the study of adsorption in HSE06+D4 (starting from r2SCAN's structures) run on orthorhombic La3Sn4 [Cmcm], (010) surface plane finished: adsorption energy of oxygen from HSE06 with the D4 dispersion correction = -1.48 eV
r2SCAN+rVV10 run on monoclinic SnSe3 [P21/m] finished: formation enthalpy = -0.17 eV/atom